First-principles data

* PdTi5Si12O36 (C2): r2SCANh formation energy -2.95 eV per atom
* NaHfS₂ (P6₃/mmc): r2SCAN formation energy -1.66 eV per atom
* Li15MnO7N (Pm): PBE0 formation energy -1.58 eV per atom
* Be₂Al₃PN₆ (P31m): r2SCAN formation energy -1.33 eV per atom
* Ti₂Ta₃Nb₂S₂ (I4/mmm): r2SCAN formation energy -0.68 eV per atom
* Mg2Zn9GaSe12 (Pm): HSEsol formation energy -0.88 eV per atom
* AuZn₇Al₇SnP₈S₈ (R3m): r2SCANh formation energy -0.80 eV per atom
* CuAsTe (P2₁/m): r2SCAN formation energy 0.04 eV per atom
* Th₂Ni₂Bi (P4/mbm): r2SCAN formation energy -0.54 eV per atom
* Tc₃Si (C2/m): r2SCAN formation energy -0.34 eV per atom
* Sr(IO3)2 (Pa-3): r2SCAN formation energy -1.07 eV per atom; vs measured: Sr(IO3)2 (P-1): formation enthalpy = -1019.2 kJ/mol (298 K)
* Ag₃Si₅As₆ (I-43m): r2SCAN+rVV10 formation energy -0.02 eV per atom
* Sr₁₀Ce₂Cu₃O₆N₆ (C2/m): r2SCAN formation energy -1.81 eV per atom
* MgHfPd (P4/nmm): PBEsol formation energy -0.53 eV per atom
* Hf₂GeSiO₈ (C2/m): r2SCAN formation energy -3.13 eV per atom
* gamma-iron orthosilicate: HSE06 formation energy -2.15 eV per atom; vs measured: formation enthalpy = -351.9 kcal/mol, or -2.18 eV/atom (spinel)